Task: estimate the ωB97M-V/SMD//B3LYP-D4 result for the transition state in the aqueous cleavage of the P-O bond of PO(OH)2-OPO(OH)2 (a cluster model of phosphosilicate glass) by water (helped by H3PO4) (3 further explicit waters, etchant at 1 mol/L, direct path with no adduct; at this point: P-O forms, P-O breaks and 2 H transfers).
Answer: Wiberg bond order between the central P and the leaving O 0.15, charge of the central P in Knizia's intrinsic atomic orbital scheme 2.18 e, IAO atomic charge on the departing O atom -1.00 e and P-O WBO (bond being formed) 0.11

Task: estimate the ωB97M-V/SMD//B3LYP-D4 result for the first transition state in the aqueous cleavage of the P-O bond of PO(OH)2-OPO(OH)2 (a cluster model of phosphosilicate glass) by HF2⁻ (3 further explicit waters, etchant at 1 mol/L, associative path; at this point: P-F forms and H transfer).
Answer: Wiberg bond order between the central P and the leaving O 0.63, charge of the central P in Knizia's intrinsic atomic orbital scheme 2.24 e, IAO atomic charge on the departing O atom -0.95 e and P-F WBO (bond being formed) 0.24

Q: What does ωB97M-V/SMD//B3LYP-D4 give for the second intermediate in the aqueous cleavage of the P-O bond of PO(OH)2-OSi(OH)3 (a cluster model of phosphosilicate glass) by water (3 further explicit waters, in pure water, associative path; at this point: adduct)?
A: The Wiberg bond order between the central P and the leaving O is 0.59, the charge of the central P in Knizia's intrinsic atomic orbital scheme is 2.23 e and the IAO atomic charge on the departing O atom is -1.01 e.

Task: estimate the ωB97M-V/SMD//B3LYP-D4 result for the first intermediate in the aqueous cleavage of the P-O bond of PH(O)(OCH2CH3)-OCH2CH3 by acid hydrolysis with H3O⁺ (3 further explicit waters, etchant at 1 mol/L, associative path; at this point: adduct).
Answer: Wiberg bond order between the central P and the leaving O 0.76, charge of the central P in Knizia's intrinsic atomic orbital scheme 1.93 e and IAO atomic charge on the departing O atom -0.69 e

Q: What does ωB97M-V/SMD//B3LYP-D4 give for the first transition state in the aqueous cleavage of the P-O bond of PO(OH)2-OSi(OH)3 (a cluster model of phosphosilicate glass) by HF2⁻ (3 further explicit waters, etchant at 1 mol/L, associative path; at this point: P-F forms and H transfer)?
A: The Wiberg bond order between the central P and the leaving O is 0.67, the charge of the central P in Knizia's intrinsic atomic orbital scheme is 2.25 e, the IAO atomic charge on the departing O atom is -1.00 e and the P-F WBO (bond being formed) is 0.24.